Computed values

SevenNet-0 (machine-learned potential) gives Au4CuIn [P3m1] a formation energy per atom of 0.0 eV atom⁻¹.

rVV10 gives CSi13 [R3m] (remark: doubtful: it includes the strain energy of another functional's geometry) a formation energy per atom of 0.1 eV atom⁻¹.

r²SCAN+D3(BJ) gives GaSbO4 [P21/c] a formation energy per atom of -1.8 eV atom⁻¹.

r2SCAN gives MnAg2AuS4 [I-42m] a formation energy per atom of -0.2 eV atom⁻¹.

MACE-MPA-0 (machine-learned potential) predicts that Mo2IrNi [Cmmm] has a formation energy per atom of -0.1 eV atom⁻¹.

PET-OMat-S (machine-learned potential) predicts that Ba4PI2Br3 [Cm] has a formation energy per atom of -1.9 eV atom⁻¹.

RPA@r²SCAN predicts that BiScO2S [P4mm] has a formation energy per atom of -2.2 eV atom⁻¹.

PBEsol gives LiScNiSi [F-43m] a formation energy per atom of -0.7 eV atom⁻¹.

PBEsol gives PtNiSi [P4/nmm] a formation energy per atom of -0.7 eV atom⁻¹.

r²SCAN+SOC gives In3Bi2 [P-3m1] a formation energy per atom of 0.0 eV atom⁻¹.

PET-OMat-S (machine-learned potential) gives Y2RuZn2 [I4/mmm] a formation energy per atom of -0.3 eV atom⁻¹.

HSE06 gives Sr3YAl8 [P3m1] (remark: doubtful: it includes the strain energy of another functional's geometry) a formation energy per atom of -0.3 eV atom⁻¹.

TM predicts that Ti2CuAl3 [R-3m] has a formation energy per atom of -0.4 eV atom⁻¹.

r²SCAN+rVV10 gives SrPbBrCl3 [Pmm2] a formation energy per atom of -2.1 eV atom⁻¹.

PBEsol predicts that Li4ZrS4 [I-42m] has a formation energy per atom of -1.3 eV atom⁻¹.

OFR2 gives CdAg2TiS4 [I-4] a formation energy per atom of -0.7 eV atom⁻¹.

r2SCAN gives PbCdSe2 [Pmc21] a formation energy per atom of -0.6 eV atom⁻¹.

MS2 predicts that LiCuInAlTe4 [I-4] (remark: doubtful: it includes the strain energy of another functional's geometry) has a formation energy per atom of -0.5 eV atom⁻¹.

r2SCAN gives Zr8Si3Ge [P422] a formation energy per atom of -0.8 eV atom⁻¹.

r²SCAN+SOC gives V4Pt [R-3m] a formation energy per atom of -0.3 eV atom⁻¹.

HSE06 predicts that TiNiCuAl [P63mc] has a formation energy per atom of -0.4 eV atom⁻¹.

OFR2 gives Ca2InSn [P4/mmm] a formation energy per atom of -0.6 eV atom⁻¹.

PET-MAD-S 1.6 (machine-learned potential) gives Li2NaInI4 [P2/m] a formation energy per atom of -1.3 eV atom⁻¹.

PET-OMat-S (machine-learned potential) predicts that Nb3Pd [Pm-3n] has a formation energy per atom of -0.1 eV atom⁻¹.